Simulation summary

monoclinic HfO2(001) on amorphous SiO2, Hf atom (bonded to 7 O at 1.94 to 2.65 Å; 0.6 Å into the monoclinic HfO2 from the interface) in a stack | DFT-HSE06 (remark: one small model of the interface) | ground-state intrinsic atomic orbital (IAO) charge on the hafnium atom: 1.64 e
amorphous Si3N4 with 4.3 NH2 and 4.3 NH per nm², reaction N-H* + LaCp3 → N-La(C5H5)2* + CpH (LaCp3 = tris(cyclopentadienyl)lanthanum), 1.16 nm² cell, gas at 10 Pa | transition-state theory on r²SCAN+rVV10 (remark: this method missed its lab check on sticking probabilities; crowded by its periodic images; its edge-sharing tetrahedra may be unusually reactive; one patch of a glass that a learned potential made; the slab has a lower form) | log10 of the site-normalized net reaction rate in s⁻¹ at 150 °C, with competing channels neglected: 2.6 | log10 of the site-normalized net reaction rate in s⁻¹ at 250 °C, with competing channels neglected: 3.6 | log10 of the site-normalized net reaction rate in s⁻¹ at 350 °C, with competing channels neglected: 3.0 | log10 of the site-normalized net reaction rate in s⁻¹ at 450 °C, with competing channels neglected: 2.4
N at the coincidence-site-lattice (CSL) interface of Cu(111) and trigonal Ta2N(0001) with Ta termination, solute coverage 1 atom per 0.72 nm², 13:9 coincidence cell, 13.9° rotation, Ta2N strained -1.2% and -1.2% | DFT-r2SCAN (remark: not checked against measurements; an idealized interface, with no sites tried inside the Ta2N; the conductor would break within itself first) | free-surface segregation energy from an interstitial site in bulk Cu (negative if bound), solute on the Cu fracture surface: -0.68 eV
a-InGaZnO4 (cooling rate 3 K/ps), Ga atom (neighbours O at 1.82, 1.86, 1.86 and 1.96 Å; nearest metal In at 3.01 Å; 2.01 Å from the defect) at an O vacancy (charge +1; the missing O was bonded to 1 In, 1 Ga and 2 Zn; nearest metals In at 1.7 Å, Ga at 2.0 Å, Zn at 2.3 Å, Zn at 2.6 Å and Ga at 3.5 Å) | HSE06 on r²SCAN geometries (remark: not checked against measurements; a learned potential made the glass; this method's Ga and In couplings were 30 to 70% too small in two measured radicals; the isotropic part lacks core polarization; this form is never the stable one in HSE06) | isotropic ⁶⁹Ga hyperfine interaction A_iso: -29.8 MHz | smallest-magnitude ⁶⁹Ga A-tensor principal value: -23.5 MHz | intermediate-magnitude ⁶⁹Ga A-tensor principal component: -32.7 MHz | ⁶⁹Ga hyperfine principal value (largest in magnitude): -33.2 MHz